{"compound": "orthorhombic K2MgO2 (potassium magnesium oxide)", "space_group": "Ibam, No. 72", "method": "DFT (r2SCAN)", "r2SCAN phonon thermal conductivity in the a direction at 300 K from Boltzmann transport theory [W/(m K)]": 1.64, "lattice thermal cond. κ_latt ∥ b (T = 300 K, r2SCAN, Boltzmann eq.) [W/(m K)]": 1.21, "lattice thermal conductivity along the c axis at 300 K (BTE, r2SCAN) [W/(m K)]": 6.08, "phonon mean free path at 50% cumulative lattice thermal conductivity at 300 K (BTE, r2SCAN) [nm]": 5.2, "directionally averaged lattice thermal conductivity κl at 300 K for a monoisotopic composition (Peierls–Boltzmann equation, r2SCAN) [W/(m K)]": 3.00, "proportion of heat-carrying phonon scattering due to four-phonon interactions in an r2SCAN BTE calculation at 300 K [%]": 19.0}
{"compound": "orthorhombic ZnPt3O6 (zinc platinum oxide)", "space_group": "Cmmm, No. 65", "method": "r2SCAN+rVV10", "r2SCAN phonon thermal conductivity in the a direction at 300 K from Boltzmann transport theory [W/(m K)]": 24.43, "lattice thermal cond. κ_latt ∥ b (T = 300 K, r2SCAN, Boltzmann eq.) [W/(m K)]": 18.25, "lattice thermal conductivity along the c axis at 300 K (BTE, r2SCAN) [W/(m K)]": 31.38, "phonon mean free path at 50% cumulative lattice thermal conductivity at 300 K (BTE, r2SCAN) [nm]": 129.5, "directionally averaged lattice thermal conductivity κl at 300 K for a monoisotopic composition (Peierls–Boltzmann equation, r2SCAN) [W/(m K)]": 25.10, "proportion of heat-carrying phonon scattering due to four-phonon interactions in an r2SCAN BTE calculation at 300 K [%]": 10.3}
{"compound": "ZnIn2SnP4", "space_group": "I-42m", "method": "r2SCAN+rVV10", "r2SCAN phonon thermal conductivity in the a direction at 300 K from Boltzmann transport theory [W/(m K)]": 39.70, "lattice thermal cond. κ_latt ∥ b (T = 300 K, r2SCAN, Boltzmann eq.) [W/(m K)]": 39.70, "lattice thermal conductivity along the c axis at 300 K (BTE, r2SCAN) [W/(m K)]": 39.81, "phonon mean free path at 50% cumulative lattice thermal conductivity at 300 K (BTE, r2SCAN) [nm]": 469.2, "directionally averaged lattice thermal conductivity κl at 300 K for a monoisotopic composition (Peierls–Boltzmann equation, r2SCAN) [W/(m K)]": 42.28, "proportion of heat-carrying phonon scattering due to four-phonon interactions in an r2SCAN BTE calculation at 300 K [%]": 21.6}
{"compound": "orthorhombic CsLaZnTe3 (cesium lanthanum zinc telluride)", "space_group": "Cmcm, No. 63", "method": "DFT (r2SCAN)", "r2SCAN phonon thermal conductivity in the a direction at 300 K from Boltzmann transport theory [W/(m K)]": 1.15, "lattice thermal cond. κ_latt ∥ b (T = 300 K, r2SCAN, Boltzmann eq.) [W/(m K)]": 0.27, "lattice thermal conductivity along the c axis at 300 K (BTE, r2SCAN) [W/(m K)]": 0.63, "phonon mean free path at 50% cumulative lattice thermal conductivity at 300 K (BTE, r2SCAN) [nm]": 8.7, "directionally averaged lattice thermal conductivity κl at 300 K for a monoisotopic composition (Peierls–Boltzmann equation, r2SCAN) [W/(m K)]": 0.69, "proportion of heat-carrying phonon scattering due to four-phonon interactions in an r2SCAN BTE calculation at 300 K [%]": 13.5}